hexagonal SrHSBr (P63mc); DFT-HSE06; lowest optical phonon at the zone centre (negative if imaginary) 12.04 cm⁻¹
hexagonal GaBNAs (P-6m2), at 0.5 gigapascals; r2SCAN+D3(BJ); lowest optical phonon at the zone centre (negative if imaginary) 26.14 cm⁻¹
rhombohedral ordered Cd0.4Zn0.6O (R3m); DFT-r2SCAN; lowest optical phonon at the zone centre (negative if imaginary) 25.60 cm⁻¹; mean lattice thermal conductivity at 300 K 6.898 W/(m K); lattice thermal conductivity across the c axis at 300 K 8.711 W/(m K); mean lattice thermal conductivity at 300 K with a single isotope of each element 7.145 W/(m K)
tetragonal cobalt disilicide (CoSi2) (I4/mcm); DFT (LDA); lowest optical phonon at the zone centre (negative if imaginary) 179.0 cm⁻¹
Ti3WAl2 (P4/mmm); DFT-PBEsol; lowest optical phonon at the zone centre (negative if imaginary) 144.4 cm⁻¹
trigonal In5AlP4Sb2 (P3m1); SevenNet-l3i5 (machine-learned potential); lowest optical phonon at the zone centre (negative if imaginary) 21.21 cm⁻¹
hexagonal Sn2CSi (P-6m2); DFT-PBEsol; lowest optical phonon at the zone centre (negative if imaginary) 38.99 cm⁻¹
cubic nickel disilicide (NiSi2) (Fm-3m), under biaxial strain of +0.75% in the (110) plane; optPBE-vdW; lowest optical phonon at the zone centre (negative if imaginary) 274.7 cm⁻¹
orthorhombic CuSnSb2 (Cmmm); PET-MAD-S 1.6 (machine-learned potential); lowest optical phonon at the zone centre (negative if imaginary) 58.87 cm⁻¹
tetragonal AgCuTl2S4 (I-42m), under biaxial strain of +1.2% in the (001) plane; PET-MAD-S 1.6 (machine-learned potential); lowest optical phonon at the zone centre (negative if imaginary) 46.30 cm⁻¹
thortveitite (scandium disilicate), under biaxial strain of +2.4% in the (001) plane; DFT-r2SCAN; lowest optical phonon at the zone centre (negative if imaginary) 137.8 cm⁻¹; mean electronic relative permittivity 3.347; long-wavelength refractive index (mean over directions) 1.829 [measured: unstrained Sc2Si2O7 (thortveitite, C2/m): refractive index 1.756 (single crystal, at 589 nm, least principal value)]
rhombohedral Ge2RuNbO6 (R3); rVV10; lowest optical phonon at the zone centre (negative if imaginary) -157.8 cm⁻¹
orthorhombic aluminum monosulfide (AlS) (Fmm2); SevenNet-l3i5+D3(BJ) (machine-learned potential); lowest optical phonon at the zone centre (negative if imaginary) 71.85 cm⁻¹
Ga2SbBi (I-42d); SevenNet-l3i5 (machine-learned potential); lowest optical phonon at the zone centre (negative if imaginary) 44.90 cm⁻¹
trigonal SnPtS2Se2 (P-3m1), under biaxial strain of -1% in the (0001) plane; r2SCAN+D3(BJ); lowest optical phonon at the zone centre (negative if imaginary) 24.49 cm⁻¹
hexagonal VHfS4 (P-6m2); rVV10; lowest optical phonon at the zone centre (negative if imaginary) 23.24 cm⁻¹